Computed values

We ran DFT-HSE06 on the point defect Mn_{Ge} in scheelite-type zirconium germanate (1 in 4) and found that its lattice constant a is 4.869 Å, its lattice constant c is 10.48 Å, its mean distance from the doped site to its 4 nearest neighbours is 1.814 Å and its change in volume per atom is -0.522 %.